Simulation summary

Calculations on a bilayer of ZrSSe (Se-Zr-S from the bottom) on ZrSSe (S-Zr-Se from the bottom) midway between AbC AbC and AbC BcA stacking (bottom-up stacking notation, uppercase anions) with r2SCAN+rVV10 (remark: not checked against measurements) yield an energy difference ΔE from the AbC AbC configuration of 27.30 meV per unit cell and a d$_{int}$ (distance between the layers' facing atomic planes) of 3.255 Å. Calculations on a free-standing 1.06 nm diameter [100] nanowire of Os2Al3 (I4/mmm) (20 atoms per repeat, as Al12Os8, 300 K, current along the wire) with r²SCAN (remark: not checked against measurements; magnetic here, unlike the bulk, perhaps spuriously; functionals differ widely on its moments) yield a ballistic electrical conductance for a chemical potential shift of -0.2 eV of 7.89 G₀, a ballistic electrical conductance for a chemical potential shift of -0.1 eV of 7.73 G₀, a ballistic electrical conductance for a chemical potential shift of +0.1 eV of 8.15 G₀ and a ballistic electrical conductance for a chemical potential shift of +0.2 eV of 8.36 G₀. Calculations on an extra Rh atom in amorphous Y2Si2O7 (charge 0, mean over cells' lowest sites) with r²SCAN (remark: a learned potential made the glass) yield a q$_{Bader}$(Rh) of -0.03 e and a total magnetisation of 1 Bohr magnetons. Calculations on a surface C atom (bonded to 3 H, and to C of the adsorbate; 0.2 Å below the adsorbate-free surface's top heavy atom) beside reacted 2,2,6,6-tetramethyl-3,5-heptanedione (enol) (turned into C12H23O2 (with CH3 from the slab, on Si)) on amorphous SiO$_{2}$ with surface densities of 2.1 OSi(CH3)3 and 2.1 OH per nm² (surface concentration Γ = 0.69 nm⁻²) with PBEsol ΔSCF on r2SCAN+rVV10 geometries (remark: its lab check passed, but had no case like this; one small patch, and a learned potential made the glass; the surface is metastable, as it has a lower form; other products may be lower) yield an E$_{B}$(C 1s) (adsorbate-free surface E$_{vac}$ = 0, calibrated to one experimental line) of 288.97 eV. With ωB97M-V/SMD//B3LYP-D4 with no outer waters, we obtain for the aqueous conversion of [WO2(C2HO4)(C2O4)(OH)]²⁻ (distorted octahedral, singlet, ligand bound by 3 carboxyl O, protonated at carboxyl O) to [WO2(C2O4)2]²⁻ (octahedral, singlet, ligand bound by 4 carboxyl O) (balanced by liquid water; ligand, in any protonation state: oxalate) (remark: not checked against measurements) a standard ΔG at 25 °C of -20.7 kJ mol⁻¹. With RPBE on r2SCAN geometries, we obtain for K diffusing by the vacancy mechanism in Zr (P6$_{3}$/mmc, No. 194) (Zr-site substitutional–vacancy pair, vacancy also on the Zr site) (remark: not checked against measurements) an E$_{m}$ (3D) of 0.97 eV, a highest transition-state energy among the impurity hops, referenced to the ground-state impurity–vacancy complex of 0.97 eV and a solute–vacancy binding energy (positive = attractive) of 0.62 eV. With HSE, we obtain for W on Ga's site with added H near the interface of amorphous Al2O3 on β-Ga2O3(-201) (7.0 Å inside β-phase Ga$_{2}$O$_{3}$ from interface #1) (remark: one site in one model; the passivant doesn't stay bonded at the defect; not checked against measurements) a hydrogen binding energy (positive when bound, relative to the free atom) for a charge-conserving reaction at q = +3 of 2.61 eV and a binding energy (positive if bound) relative to a free H atom (Fermi level at mid-gap of β-Ga2O3) of 2.40 eV. With LAK on r2SCAN geometries, we obtain for an O atom (bonded to 3 In and 1 Ga; 2.62 Å from the defect) at an O vacancy holding two H (charge 0; as two H on metals; the missing O was bonded to 3 In and 1 Ga; nearest metals Ga at 1.8 Å, In at 2.3 Å, In at 2.4 Å, In at 2.5 Å and In at 3.6 Å) in non-crystalline In–Ga–Zn oxide with [In]:[Ga]:[Zn] = 10:1:1 (remark: such values missed their lab check; a learned potential made the glass; includes a lasting rearrangement of the glass) a ¹⁷O quadrupole coupling C_Q (eQV_zz/h) of -1.41 MHz. With r²SCAN, we obtain for an O atom (bonded to 3 In and 1 Ga; to 2 In and 1 Ga without the defect; 2.93 Å from the defect) at an O vacancy holding one H (charge +1; as H on metal; the missing O was bonded to 2 In, 1 Ga and 1 Zn; nearest metals Ga at 1.7 Å, In at 2.2 Å, In at 2.3 Å, Zn at 2.7 Å and Ga at 3.2 Å) in non-crystalline In–Ga–Zn oxide with [In]:[Ga]:[Zn] = 3:1:1 (remark: not checked against measurements; a learned potential made the glass; includes a lasting rearrangement of the glass; without the cell's charged background, about 0.2 eV higher per unit of positive charge; with the core hole its sign may differ) an initial-state O 1s core-level binding energy shift relative to the O average in the defect-free film of 0.42 eV and a defect-induced initial-state shift in the O 1s binding energy of the same atom of -0.12 eV. Calculations on interstitial O atom in the vicinity of the a-SiO$_{2}$/a-InGaZnO$_{4}$ interface (in a-InGaZnO$_{4}$, 5.1 Å from interface 1, bonded to 1 O when q = +2 and to 1 Ga + 1 In + 1 Zn when q = 0) with HSE (remark: one site in one model; its depth differs with its charge; this method missed its lab check) yield a one third of the trace of the 17O hyperfine tensor A, atom with the most spin, charge state +1 of -46.7 MHz. With RPBE//r2SCAN+rVV10, we obtain for the reaction N(surface) + 3 HF(g) → 3 F(surface) + NH3(g) on formerly bare NbN(100) after exchanging 7.7 N per nm² for F at 3 F per N (simulation cell with a 0.78 nm² cross-section parallel to the surface) (remark: not checked against measurements; a rebuilt layer, which a real surface needn't reach; r2SCAN+rVV10's magnetism here may be an artefact; the slab may be too thin) a mean energy of reaction for building up this coverage from zero of -2.53 eV and a mean ΔE$_{rxn}$ from 5.2 nm⁻² up to this coverage of -2.61 eV. Calculations on cleavage along a (001) plane doped with Re at Mo sites in MoSi$_{2}$ (I4/mmm, No. 139) (C11b-type structure, Re coverage 2.44 nm⁻² (1 per 4 in-plane primitive cells), neutral supercell, cut across a 1.33 Å interplanar gap, both faces Si-terminated) with PBEsol on rescaled r2SCAN geometries (remark: not checked against measurements) yield a change in relaxed work of separation per Re atom (bulk-to-surface segregation energy, negative if embrittling) of -0.17 eV, a relative change in relaxed cleavage energy compared with the pristine crystal of -1.3 % and a Griffith work of fracture after relaxation (both fracture surfaces together) of 5.21 J m⁻². Calculations on the reaction Ti(N(CH3)2)3Cp(g) + SiCl4(g) → TiSi(s) + 4 C2H4(g) + 3 HCN(g) + 4 HCl(g) with ωB97M-V with measured sublimation enthalpies and rev-vdW-DF2's formation energy of the solid (remark: this method missed its lab check) yield a change in enthalpy on reaction, ΔH, at 298 K of 9.04 eV. Calculations on the complex formed by Ge substituting for Zr and Al substituting for Zr (GeZr–AlZr) in m-ZrO$_{2}$ (charge -1, atom: Ge with 5 O at 1.83 to 1.95 Å, part of the defect) with r²SCAN yield a ground-state q$_{Bader}$(Ge) of 2.45 e. Calculations on the complex formed by F substituting for C and Be substituting for Si (FC–BeSi) in 4H-SiC (4H polytype, charge 0, spin 1/2, on the hexagonal site of Si and the quasi-cubic site of C, about C1 symmetry, nucleus: Si with 4 C at 1.88 to 1.89 Å, 2.91 Å from the atom with the most spin) with HSE (remark: this charge is never the stable one; the isotropic part lacks core polarization) yield an eigenvalue of A(²⁹Si) closest to zero of -32.3 MHz, a median-magnitude eigenvalue of A(²⁹Si) of -33.5 MHz and a silicon-29 hyperfine interaction along the principal axis of strongest coupling of -39.1 MHz. With rev-vdW-DF2, we obtain for an ordered monolayer of the phosphonic acid C8H19O3P (R-PO(OH)2 → RPO3H* + ½ H2, R = octyl) on bare (10$\bar{1}$0)-oriented ruthenium surface (molecules packed at 4.36 per nm², 1 to a cell) (remark: this kind of calculation missed its lab check; such changes were mostly too negative) a work function difference (coated minus uncoated) of -1.57 eV. With HSE06 + one-dimensional multiphonon theory, we obtain for a vacancy of O next to a vacancy of O in monoclinic HfO2 (P21/c) (on the O site with 4 Hf neighbours at a mean 2.20 Å and the O site with 3 Hf neighbours at a mean 2.08 Å, net spin 0 μB at charge +2 and 1 μB at charge +1, in a metastable form at charge +2) (remark: the pair isn't bound at some charges; other routes probably dominate; depends on where the coupling is taken; such values missed their lab check badly, and real capture can be far faster) an electron capture cross section by direct multiphonon emission at room temperature for the defect in charge state +2 of 1.4e-18 cm², an electron capture cross section by direct multiphonon emission at 150 K for the defect in charge state +2 of 3.6e-19 cm², an electron capture cross section by direct multiphonon emission at 450 K for the defect in charge state +2 of 6.2e-18 cm², a nonradiative electron capture coefficient at room temperature, direct multiphonon emission, for a center initially in charge state +2 of 1.3e-11 cm³/s and an activation energy of the electron capture cross-section near 300 K, charge state +2 of 0.08 eV. With r2SCAN on HSE06 geometries, we obtain for Al on Zr's site next to interstitial H in HfZrO4 (Pc) (polar orthorhombic phase, Hf and Zr in alternate (001) planes, charge -1, spin 1/2, about C1 symmetry, nucleus: O with 2 Zr at 2.11 to 2.30 Å and 2 Hf at 2.13 to 2.17 Å, 2.3 Å from the atom with the most spin) (remark: this charge is never the stable one) a quadrupolar coupling constant χ of oxygen-17 of -1.06 MHz and a N↑ − N↓ in the atom's Voronoi cell of 0.078 electrons. Calculations on SiHI adsorbed on Ru/Si-terminated CsCl-type RuSi(110) precovered with 14.4 Si per nm² (0.97 nm² cell) with RPBE//rev-vdW-DF2 (remark: the same calculation in rev-vdW-DF2 missed its lab check on clean surfaces; the surface itself rearranges) yield a ΔE$_{f}$ (vs. SiH$_{4}$(g), HI(g), H$_{2}$(g)) of -0.53 eV and a change in E$_{ads}$ with respect to the pristine surface (positive = less strongly bound) of 0.63 eV. Calculations on the reaction Ti(N(CH3)2)2Cl2* → Ti(N(CH3)2)2Cl* + Cl* on Al-terminated γ-TiAl(110) precovered with 3.7 CH3CH(CH2)CH3 per nm² (1.37 nm² of surface per periodic cell) with rev-vdW-DF2 (remark: the surface itself rearranges; the layer rearranges into a higher form than its reference, and a lower one may exist; may include a further rebuilding of the surface; getting through the layer probably has a higher barrier) yield a breaking Ti-Cl bond distance at the TS of 3.12 Å, a rigid-slab imaginary frequency at the first-order saddle point, given as a positive number of 40 cm^-1, a net QTAIM charge on the adsorbate in the transition state of -1.29 e and a ZPVE correction to the forward barrier height of 0.06 eV. Calculations on the complex formed by substitutional Sb and substitutional In (SbSi–InSi) in Si (lowest formation energy configuration for each q) with HSE yield a ΔE^f (q = 0, hydrostatic, ΔV/V$_{0}$ = -1.5%) of 210 meV, a ΔE^f (q = 0, hydrostatic, ΔV/V$_{0}$ = +1.5%) of -205 meV, a change in defect formation energy at -2% biaxial strain in the (001) plane, most favorable orientation, charge state 0 of 346 meV, a change in defect formation energy at +2% biaxial strain in the (001) plane, most favorable orientation, charge state 0 of -348 meV, a strain-induced shift in formation energy for the lowest-energy defect orientation, uniaxial stress along [110], -1% strain, q = 0 of 75 meV and a strain-induced shift in formation energy for the lowest-energy defect orientation, uniaxial stress along [110], +1% strain, q = 0 of -87 meV. Calculations on B on Se's site in orthorhombic Sb2Se3 (Pnma) (on the 4c site with 5 Sb neighbours at a mean 3.00 Å) with r2SCAN+rVV10 yield a QTAIM charge of the B atom with the defect in the +5 charge state of 1.00 e, a QTAIM charge of the B atom with the defect in the +3 charge state of 0.52 e, a QTAIM charge of the B atom with the defect in the +1 charge state of 0.16 e, a QTAIM charge of the B atom with the defect in the -1 charge state of 0.24 e and a QTAIM charge of the B atom with the defect in the -3 charge state of -0.73 e. With r2SCAN+rVV10, we obtain for the ligand transfer F* + Al(CH3)3 → CH3* + AlF(CH3)2, which hands CH3 to a top La atom (originally bonded to 9 F; already with 2 CH3 in place of as many F) on LaF$_{3}$ (0001) surface (simulation cell with a 1.33 nm² cross-section parallel to the surface) (remark: not checked against measurements) an adsorption energy E$_{ads}$ prior to reaction, with negative values for exothermic adsorption of -1.60 eV and a ΔE from separated reactants to adsorbed products, prior to desorption of -0.33 eV. With r2SCAN+rVV10//rev-vdW-DF2, we obtain for the reaction TiCpCl3(g) + 7/6 Si3H8(g) → TiSi2(s) + 3/2 SiCl2(g) + 5/2 C2H2(g) + 14/3 H2(g) (remark: this method missed its lab check, putting depositions too far uphill) an electronic reaction energy ΔE$_{r}$ of 8.58 eV, a Gibbs reaction energy at 200 °C, all gases at 1 bar each of 4.08 eV, a Gibbs reaction energy at 300 °C, all gases at 1 bar each of 3.26 eV and a Gibbs reaction energy at 400 °C, all gases at 1 bar each of 2.42 eV.